First-principles data

vdW-DF-cx gives neutral lithium at an interstitial site (Li_i) in ordered CuIn0.5Al0.5O2 (#166) (32 atoms per supercell) a computed largest gap near EF of 0.420 eV and a computed energy gap between occupied and unoccupied states of 0.000 eV.